ωB97M(2)//PBE0-D3(BJ) predicts that the gas-phase reaction SiF3(Me-amd) → SiF3 + Me-amd (Me-amd: N,N'-dimethylacetamidinato) (remark: not checked against measurements) has a bond dissociation enthalpy, ΔH_298 of 462.2 kJ mol⁻¹. PBE0-D3(BJ) gives the gas-phase reaction Rh(Me-amd)(cod) → Rh(cod) + Me-amd (Me-amd: N,N'-dimethylacetamidinato, cod: 1,5-cyclooctadiene) (remark: not checked against measurements) a bond dissociation enthalpy, ΔH_298 of 362.4 kJ mol⁻¹ and a ΔS of reaction at T = 298 K and p = 1 bar of 204 J/(mol K). CCSD(T)//PBE0-D3(BJ) predicts that the gas-phase reaction SiH3(CF3) → SiH2(CF3) + H has a bond dissociation enthalpy, ΔH_298 of 389.8 kJ mol⁻¹. PBE0-D3(BJ) predicts that the gas-phase reaction NiCl2(C2H4) → NiCl2 + C2H4 (remark: this method missed its lab check) has a bond dissociation enthalpy, ΔH_298 of 61.1 kJ mol⁻¹ and a ΔS of reaction at T = 298 K and p = 1 bar of 124 J/(mol K). PBE0-D3(BJ) gives the gas-phase reaction BH3(PMe3) → BH3 + PMe3 (remark: this method missed its lab check) a bond dissociation enthalpy, ΔH_298 of 186.6 kJ mol⁻¹ and a ΔS of reaction at T = 298 K and p = 1 bar of 145 J/(mol K). CCSD(T)//PBE0-D3(BJ) predicts that the gas-phase reaction GaPhCl2 → GaCl2 + Ph (remark: not checked against measurements) has a bond dissociation enthalpy, ΔH_298 of 367.3 kJ mol⁻¹. r2SCAN-D4//PBE0-D3(BJ) predicts that the gas-phase reaction GaEt3(CO) → GaEt3 + CO (remark: this method missed its lab check) has a bond dissociation enthalpy, ΔH_298 of 24.8 kJ mol⁻¹. PBE0-D3(BJ) predicts that the gas-phase reaction InMe2(OPh) → InMe2 + OPh (remark: not checked against measurements) has a bond dissociation enthalpy, ΔH_298 of 270.9 kJ mol⁻¹ and a ΔS of reaction at T = 298 K and p = 1 bar of 175 J/(mol K). ωB97M(2)//PBE0-D3(BJ) gives the gas-phase reaction AlMeCl2(NH2Me) → AlMeCl2 + MeNH2 (remark: this method missed its lab check) a bond dissociation enthalpy, ΔH_298 of 149.2 kJ mol⁻¹. ωB97M(2)//PBE0-D3(BJ) gives the gas-phase reaction SiF3(NSi2H6) → SiF3 + NSi2H6 (NSi2H6: disilylamido) (remark: not checked against measurements) a bond dissociation enthalpy, ΔH_298 of 523.5 kJ mol⁻¹. ωB97M(2)//PBE0-D3(BJ) gives the gas-phase reaction BCl(OH)2 → BCl(OH) + OH (remark: not checked against measurements) a bond dissociation enthalpy, ΔH_298 of 616.5 kJ mol⁻¹. PBE0-D3(BJ) predicts that the gas-phase reaction Ir(MeCp)(CO)2 → Ir(CO)2 + MeCp (remark: not checked against measurements; spin-orbit coupling is treated only roughly) has a bond dissociation enthalpy, ΔH_298 of 386.8 kJ mol⁻¹ and a ΔS of reaction at T = 298 K and p = 1 bar of 186 J/(mol K).